DFT results

| Crystal | Space group | Theory | E$_{f}$ [eV/atom] |
|---|---|---|---|
| Fe$_{2}$SnGe | P6/mmm | r2SCAN meta-GGA | 0.06 |